{"formula": "substitutional Sn on Si sites at the (110) twin boundary of MnP-type NiSi", "case": "areal solute density 1/0.68 nm⁻²", "xc": "PBEsol", "remark": "not checked against measurements", "E_seg at the most stable segregation site, relative to a substitutional site in bulk NiSi (negative if bound) [eV]": -0.10}